Simulation summary

## a-SiO₂ with an OH site density of 4.1 sites/nm², reaction OH* + Hhfac → hfac* + H2O (Hhfac = hexafluoroacetylacetone (enol)), surface cell area 1.45 nm²
rev-vdW-DF2//r2SCAN+rVV10 results
remark: r2SCAN+rVV10 missed its lab check on barriers; one patch of a glass that a learned potential made; the slab has a lower form
activation barrier (from the adsorbed state): 1.18 eV
transition-state energy (relative to the separated reactants): 0.39 eV